Calculated properties

Formula; Symmetry; System; Functional; Result
intermetallic TaPt; Pmma; uniaxial [001] strain of +2%; LDA; "DOS near EF (about ±0.2 eV) 0.846 states/eV per atom; average Fermi velocity 3.825 10⁵ m/s"
intermetallic HfTaV4; F-43m; -; r²SCAN+D3(BJ)-ATM; DOS near EF (about ±0.2 eV) 1.896 states/eV per atom
TiV2RuN4 (titanium vanadium ruthenium nitride); P-3m1; -; rev-vdW-DF2; DOS near EF (about ±0.2 eV) 0.470 states/eV per atom
intermetallic WMo7; I4/mmm; -; MS2; DOS near EF (about ±0.2 eV) 0.551 states/eV per atom